With VASP (PBEsol), we obtain for Ag-doped SnSe (10^19.55 cm⁻³) grown at 550 °C with an anion share of 1 (remark: in holes, at the solubility limit) a log10 of the doping limit per cubic centimeter of 20.28.

With our DFT code (r²SCAN), we obtain for Ga- and Sn-doped GeSi (35% Si, [Ga] = 10^20.12 cm⁻³, [Sn] = 10^20 cm⁻³) grown at 750 °C (remark: in holes, at the solubility limit) a log10 of the doping limit per cubic centimeter of 20.69.

With HSE (25% exact exchange in Si, 33% in Ge) defect energies in mass action, we obtain for Ge, doped with 10^20.08 cm⁻³ Ga, grown at 825 °C (remark: in holes, at the solubility limit) a log10 of the doping limit per cubic centimeter of 20.66.

Calculations on Be-doped BAs (10^19.6 cm⁻³) grown at 900 °C with an anion share of 0.35 with VASP (PBEsol with hybrid band edges) (remark: in holes, at the solubility limit) yield a log10 of the doping limit per cubic centimeter of 19.22.

Calculations on a solid solution of 20% Ge in Si grown at 700 °C and containing 10^19.15 B dopant atoms per cm³ with VASP (PBEsol with hybrid band edges) (remark: in holes, at the solubility limit) yield a log10 of the doping limit per cubic centimeter of 18.76.

Calculations on Na-doped SnSe (10^18.63 cm⁻³) grown at 500 °C with an anion share of 1 with VASP (PBEsol with hybrid band edges) (remark: in holes, at the solubility limit) yield a log10 of the doping limit per cubic centimeter of 20.05.

Calculations on CdTe, doped with 10^17.3 cm⁻³ As and 10^16.8 cm⁻³ Cl, grown at 400 °C with anion share 0.2 with HSE (33% exact exchange) defect energies in mass action (remark: in holes, at the solubility limit) yield a log10 of the doping limit per cubic centimeter of 16.78.

With VASP (PBEsol with hybrid band edges), we obtain for GaAs with 25% AlAs, doped with 10^16.1 cm⁻³ Cd, grown at 400 °C with anion share 0.5 (remark: in holes, at the solubility limit) a log10 of the doping limit per cubic centimeter of 16.38.